Calculated properties

formula & method & remark & Ti-N distance in the transition state (breaking bond) [Å] & magnitude of the transition state's imaginary frequency (rigid slab) [cm-1] & net Bader charge on the adsorbate in the transition state [e] & zero-point correction to the forward barrier [eV] \\
\hline
scission of surface-bound Ti(NH)Cl$_2$ into surface-bound TiCl$_2$ and NH on the N/Ti termination of TiN(100) & rev-vdW-DF2 & the barrier may be too low, as DFT didn't follow the whole path & 3.30 & 70 & -0.93 & -0.01 \\